First-principles data

LAK on r2SCAN geometries gives an In atom (with a share of the trapped electrons; neighbours O at 2.12, 2.13 and 2.13 Å; nearest metal Zn at 2.58 Å; 3.79 Å from the defect) at an O vacancy holding one H (charge -1; as H on metal; the missing O was bonded to 1 Ga and 2 Zn; nearest metals Zn at 1.8 Å, Zn at 2.5 Å, Ga at 2.7 Å, Zn at 3.4 Å and Ga at 3.8 Å) in low-density amorphous InGaZnO4 (5.53 g/cm³) (remark: such values missed their lab check, which had only other elements; a learned potential made the glass; metals trap two of the electrons, and in HSE06 such forms are almost never as stable as charge +1) a quadrupole coupling C_Q of ¹¹⁵In of -219 MHz and a field-gradient asymmetry η of 0.13.
r2SCAN predicts that an In atom (bonded to 6 O; to 5 O without the defect; 2.83 Å from the defect) at interstitial H (charge -1; as a hydroxyl; nearest metals Zn at 2.5 Å, Ga at 2.8 Å, In at 2.8 Å, In at 3.0 Å and In at 3.0 Å) in In-Ga-Zn oxide (amorphous, 2:1:1 metal atomic ratio) (remark: such values missed their lab check, which had only other elements; a learned potential made the glass; it may ionize in a larger cell; metals trap two of the electrons, and in HSE06 such forms are almost never as stable as charge +1) has a quadrupole coupling C_Q of ¹¹⁵In of -126 MHz and a field-gradient asymmetry η of 0.68.